Calculated properties

potassium sodium molybdenum fluoride (K2NaMoF6) in Fm-3m, No. 225 / WC / total magnetic moment per atom 0.30 μB/atom
Ce3TaO6Cl3 in P63/m, No. 176, biaxially strained by +2.4% in the (0001) plane, cell otherwise fixed / DFT-PBEsol / total magnetic moment per atom 0.15 μB/atom